Computed values

Within r²SCAN on HSE06 geometries, scandium replacing gallium adjacent to arsenic replacing nitrogen in hexagonal GaN (charge +2, spin 1, about Cs symmetry, nucleus: Ga with 3 N at 1.89 to 1.91 Å and 1 As at 2.39 Å, 2.39 Å from the atom with the most spin) is found to have a ⁶⁹Ga quadrupole coupling constant of 42.7 MHz and a Voronoi spin population of the atom of 0.050 electrons.
Within r²SCAN molecular dynamics, the recoil ejection of Hf from the surface of hydroxylated monoclinic HfO2(-111) with 2.3 terminal OH and 2.3 bridging OH per nm² (Hf knocked outward at 0° to the surface normal, starting 2.28 Å below the highest atom, 6 Hf-O bonds to the substrate, 1.31 nm² supercell at 0 K) (remark: not checked against measurements; it probably comes clear as an ion, and the cost of making it neutral is counted; may be off, as the trajectory didn't conserve energy well; it passes close to another atom; a weaker kick sends it skimming sideways, and might free it in the end; from the kinematics of one elastic head-on hit from behind, so not a sputtering threshold) is found to have a lowest helium ion kinetic energy that can impart the threshold recoil of 251 eV, a lowest neon ion kinetic energy that can impart the threshold recoil of 59.0 eV, a lowest argon ion kinetic energy that can impart the threshold recoil of 36.0 eV, a lowest krypton ion kinetic energy that can impart the threshold recoil of 24.7 eV, a lowest xenon ion kinetic energy that can impart the threshold recoil of 22.0 eV and a lowest primary electron energy able to impart the threshold recoil of 921 keV.